Computed values

Compound	System	Theory	Remark	Mo Bader charge (ground state) [e]	net Bader charge of the core-ionized molybdenum atom, core-hole charge included [e]
bare Mo(110)	surface Mo atom (bonded to 10 Mo, and to 2 Cl of the adsorbate; 0.2 Å above the adsorbate-free surface's top heavy atom) beside the adsorbed product of the step WCl4* → WCl3* + Cl* (earlier: WCl5 dissociates at its bond to Cl), coverage 0.89 per nm²	r2SCAN on r2SCAN+rVV10 geometries	the product may have lower forms	0.25	-0.18